Simulation summary

* BaRh2Si [R-3m]: r²SCAN average DOS within approximately ±0.2 eV of the Fermi level 0.393 states/eV per atom, mean magnitude of the group velocity on the Fermi surface 4.685 10⁵ m/s, free-carrier plasma energy averaged over all directions 3.613 eV, Drude plasma frequency for light polarized in the basal plane 4.004 eV, ωp ∥ c 2.662 eV, ρ × λ (directional average) 20.28 10⁻¹⁶ Ω m²
* tetragonal BeCd3Se4 [I-42m]: PBEsol (remark: doubtful) static dielectric constant κ 10.7
* tetragonal ordered Hf1.5Ti0.5Rh [P4mm], biaxially strained by -2.25% in the (001) plane: r²SCAN out-of-plane strain normal to (001) 2.918 %
* tetragonal Sc4Nb3VSi4 [I-42m]: PBEsol average volume per atom 17.6 Å³/atom